Crystal & Space group & System & Functional & Remark & Result \\
\hline
hydroxylated m-HfO$_{2}$(-111) with 2.3 terminal and 2.3 bridging OH groups per nm² & - & band of the bend of OH bonded to Hf and Mo (mixed with the Hf-O stretch of OH bonded to Hf and Mo; the lower in wavenumber of 2 such; one mode per cell) at the reacting site after the step O-MoF5* + H2O → O-MoF4(OH)* + HF (earlier: MoF6 binds at O-H and loses F as HF), A$_{cell}$ = 1.3 nm² & GGA-PBEsol & not checked against measurements; other bonds also changed, which the equation doesn't show; the product may have lower forms; less sure, as it couples to atoms that were held & absolute IR intensity A per cell (E-field perpendicular to the surface) 0.1 km/mol \\
Ti$_{2}$AlC & P6$_{3}$/mmc & argon trapped by the carbon vacancy, 6-fold Ti-coordinated Ar, E$_{f}$(V_C) included, relative to Ar(g) and removed C in its elemental phase & PBEsol on rescaled r2SCAN geometries & not checked against measurements & dissolution energy neglecting zero-point vibrations 8.01 eV; ΔE$_{sol}$ (with r2SCAN ZPE correction) 8.07 eV \\
gas-phase ligand exchange between Sn(CH$_{3}$)$_{2}$Cl$_{2}$ and Al(CH$_{3}$)$_{3}$ to form Sn(CH$_{3}$)$_{3}$Cl and Al(CH$_{3}$)$_{2}$Cl & - & - & ωB97M-V//ωB97X-D3(BJ) & not checked against measurements & molar reaction enthalpy Δ$_{r}$H at T = 298 K -62.0 kJ/mol; ΔG$_{r}$ at 1 bar and 100 °C -62.9 kJ/mol; ΔG$_{r}$ at 1 bar and 200 °C -63.3 kJ/mol; ΔG$_{r}$ at 1 bar and 300 °C -63.7 kJ/mol; ΔG$_{r}$ at 1 bar and 400 °C -64.1 kJ/mol \\
gaseous Ni(SiCl3)Cl & - & - & ωB97M-V//ωB97X-D3(BJ) & - & singlet–triplet gap (E$_{T}$ − E$_{S}$) 20.5 kJ/mol \\
4H-SiC & P63mc & Mg on Si's site next to interstitial F, on the quasi-cubic site of Si, net spin 2 μB at charge +1 and 1 μB at charge 0 & HISS & the spin is unsure; such values missed their lab check & relaxation energy in charge state +1, from the equilibrium geometry of charge state 0 0.50 eV; S$_{HR}$ in charge state +1, from the geometry of charge state 0 14; effective vibrational quantum ħΩ at charge +1 along the generalized coordinate Q between charge states +1 and 0 32 meV; relaxation energy in charge state 0, from the equilibrium geometry of charge state +1 0.62 eV; S$_{HR}$ in charge state 0, from the geometry of charge state +1 16; effective vibrational quantum ħΩ at charge 0 along the generalized coordinate Q between charge states +1 and 0 34 meV \\
product complex of the gas-phase ligand exchange V(N(CH3)2)4 + SiH2Cl2 → V(N(CH3)2)3Cl + SiH2ClN(CH3)2 & - & multiplicity = 2 & ωB97X-D3(BJ) & - & r(V–N) of the scissile bond 4.19 Å; MBO(V–N) for the bond broken during the reaction 0.00; r(Si–Cl) of the scissile bond 4.13 Å; MBO(Si–Cl) for the bond broken during the reaction 0.00; r(V–Cl) for the bond made in the reaction 2.23 Å; MBO(V–Cl) for the bond formed during the reaction 0.94 \\
bare (1-102) surface of α-Al$_{2}$O$_{3}$ & - & C atom (in C5H7O2; bonded to H and 2 C) of reacted acetylacetone (enol) (split into C5H7O2 (on Al) and H (on O)), surface coverage 0.82 nm⁻² & r2SCAN+rVV10 & other products may be lower & interatomic distance between bonded C and H atoms 1.08 Å; minimum C–C bond length 1.39 Å; d$_{max}$(C–C) 1.41 Å; z coordinate relative to the highest non-hydrogen atom of the slab without adsorbate 3.0 Å \\
reaction TiCpCl3(g) + 2 (CH3)3CNH2(g) → TiN(s) + CpH(g) + CH3C(CH2)CH3(g) + CH3C(CH3)NH(g) + CH3(g) + 3 HCl(g) & - & - & r2SCAN+rVV10//rev-vdW-DF2 & this method missed its lab check, putting depositions too far uphill & E$_{elec}$(products) − E$_{elec}$(reactants) 5.83 eV; reaction free energy at 200 °C with each gas at 1 bar 2.31 eV; reaction free energy at 300 °C with each gas at 1 bar 1.71 eV; reaction free energy at 400 °C with each gas at 1 bar 1.12 eV \\
free-standing Hf$_{0.5}$Zr$_{0.5}$O$_{2}$ slab (parent phase: monoclinic P21/c, orientation: (001), cation layers: 6) & - & Hf and Zr in alternate planes, 2×1 cell, bare, doped with 2 In for Hf and 1 O vacancy per 53 Å² cell, dopants in the second cation layer at the face with the lower vacuum level before doping & LDA on r2SCAN+rVV10 geometries & not checked against measurements; includes a lasting rearrangement of the host & E$_{sol}$ per In (bixbyite In$_{2}$O$_{3}$ → monoclinic HfO$_{2}$) 0.613 eV per In; change in vacuum level difference upon doping (initially higher-E$_{vac}$ face minus initially lower-E$_{vac}$ face) -0.33 eV \\
gas-phase activation of HBr by Rh(Me-amd)(CO)$_{2}$ to give the oxidative addition product RhH(Me-amd)Br(CO)$_{2}$ & - & Me-amd: N,N'-dimethylacetamidinate & ωB97M-V//ωB97X-D3(BJ) & - & quantum tunnelling correction factor at 100 °C from the Eckart model for the highest transition state 1.1; quantum tunnelling correction factor at 200 °C from the Eckart model for the highest transition state 1.1; quantum tunnelling correction factor at 300 °C from the Eckart model for the highest transition state 1.1; quantum tunnelling correction factor at 400 °C from the Eckart model for the highest transition state 1 \\
H$_{3}$PO$_{4}$-promoted hydrolytic cleavage of the SiF$_{2}$-NH bond (Si–N) in cyclic SiF$_{2}$NH(SiH$_{2}$NH)$_{3}$ (a cluster model for silicon nitride) in water & - & 3 added explicit waters, c(etchant) = 1 mol/L, along the associative path & LC-ωPBE-D3(BJ)/SMD//B3LYP-D4 & this method missed its lab check; in ωB97M-V/SMD it lies below a neighboring minimum, so is no barrier from that side & G(TS5) − G(separated reactants) at 25 °C for the step with 2 H transfers -29.7 kJ/mol; Gibbs energy of the sixth transition state relative to the separated reactants (3 H transfers, 25 °C) -1.3 kJ/mol \\
NiCp(NO) adsorbed on Ni/Si-terminated NiSi(111) precovered with 2.6 H per nm² & - & lateral cell area: 1.16 nm² & optB88-vdW//rev-vdW-DF2 & the same calculation in rev-vdW-DF2 missed its lab check on clean surfaces & chemisorption or physisorption energy (negative if bound) -2.37 eV; shift in adsorption energy vs. the clean surface (positive if weaker) 0.49 eV \\